Calculated properties

When TlGaZr2O6 (Amm2) is calculated with DFT-PBEsol, the energy of formation is -2.4 eV/atom.